{"compound": "GaGe8Sn7", "space_group": "P-4m2", "system": "long dopant–dopant distance", "method": "GGA-PBEsol", "shortest distance between the two Ga atoms [Å]": 6.055}
{"compound": "Ga2Si16W9", "space_group": "P1", "system": "long dopant–dopant distance", "method": "GGA-PBE", "shortest distance between the two Ga atoms [Å]": 4.215}
{"compound": "GaHg7Sr8", "space_group": "Cmmm", "system": "middle one of the dopant pairs", "method": "r²SCAN", "shortest distance between the two Ga atoms [Å]": 5.597}